DFT results

- ZnHfO₃ in R3c, -1% (112̄0) biaxial strain: PBEsol electron effective mass 0.38 m_e
- Mo₂S₃Se in P3̄m1, ordered P3̄m1 structure with 20% unlike-atom pairs: MACE-MPA-0+D3(BJ) (machine-learned potential) energy relative to the P3m1 order 0.307 meV/atom
- C14 Laves phase CaLi₂: PET-OMat-S (machine-learned potential) bulk modulus 13 GPa
- KInSe₂ in I4̄2d, +2% (001) biaxial strain: PBEsol+D3(BJ) hole mass (harmonic mean over directions) 0.566 m_e